orthorhombic Co₃Cu₃Ni₂ [Pmm2], keeping the Co₃Pd₃Ni₂ lattice
functional: DFT (PBEsol)
mean distance to the nearest neighbour: 2.544 Å
mean distance from the Cu site to its 12 nearest neighbours: 2.582 Å

NbTaCSi [R3m], on the lattice of ZrTaCSi
functional: DFT (PBE)
mean distance to the nearest neighbour: 2.365 Å
mean distance from the Nb site to its 3 nearest neighbours: 2.214 Å

tetragonal Ga₂PSb [P4̄m2], keeping the In₂PSb lattice
functional: DFT (PBEsol)
mean distance to the nearest neighbour: 2.643 Å
mean distance from the Ga site to its 4 nearest neighbours: 2.684 Å

orthorhombic VO₂ [Pnma], [100], [001] shear strain component = +3.6%
functional: DFT (PBEsol)
mean distance to the nearest neighbour: 1.790 Å
shortest distance from V to its first shell of neighbours: 1.749 Å
longest distance from V to its first shell of neighbours: 1.940 Å

monoclinic InSb₃Se₂Te₄ [Cm], keeping the BiSb₃Se₂Te₄ lattice
functional: PBE+D3(BJ)
mean distance to the nearest neighbour: 2.943 Å
mean distance from the In site to its 6 nearest neighbours: 3.003 Å

trigonal HfZr₂CN₂ [P3̄m1], keeping the HfNb₂CN₂ lattice
functional: DFT (PBEsol)
mean distance to the nearest neighbour: 2.201 Å
mean distance from the Zr site to its 6 nearest neighbours: 2.244 Å

monoclinic Pb₂CGe [Cm], biaxially strained by -3% in the (100) plane, cell otherwise fixed
functional: DFT (PBEsol)
mean distance to the nearest neighbour: 2.387 Å
shortest distance from C to its first shell of neighbours: 2.213 Å
longest distance from C to its first shell of neighbours: 2.305 Å

monoclinic CaHfAl₅Sb₅ [Cm], biaxially strained by +1% in the (010) plane, cell otherwise fixed
functional: DFT (PBEsol)
mean distance to the nearest neighbour: 2.821 Å
shortest distance from Sb to its first shell of neighbours: 2.699 Å
longest distance from Sb to its first shell of neighbours: 3.684 Å

CuPbO₂, 2D sheet
functional: DFT (PBE)
mean distance to the nearest neighbour: 2.063 Å
height between the outermost atoms: 1.612 Å
lattice constant a: 3.892 Å
mean distance from the Pb site to its 4 nearest neighbours: 2.324 Å

Pd3Ni5 [P2/m], +2.25% shear strain between [100] and [010]
functional: DFT (PBEsol)
mean distance to the nearest neighbour: 2.506 Å
shortest distance from Ni to its first shell of neighbours: 2.480 Å
longest distance from Ni to its first shell of neighbours: 2.724 Å

trigonal BaSrHgP₂ [P3m1], keeping the BaSrHgAs₂ lattice
functional: DFT (PBEsol)
mean distance to the nearest neighbour: 2.969 Å
mean distance from the P site to its first shell of neighbours: 3.063 Å

Ni3O4 [Fd-3m], +2.4% shear strain between [001] and [110]
functional: DFT (PBEsol)
mean distance to the nearest neighbour: 1.889 Å
shortest distance from O to its first shell of neighbours: 1.873 Å
longest distance from O to its first shell of neighbours: 1.930 Å